SrSb2O2(CO3)2 in Ccc2 / HSE06 / calculated minimum direct energy gap: 4.42 eV / calculated band gap with SOC: 4.19 eV
α-HIO3 / HSE06+D3 / calculated minimum direct energy gap: 4.76 eV / density: 4.64 g cm⁻³ [expt.: density 4.63 g/cm³ (single crystal, 293 K, ultrasonic velocity)]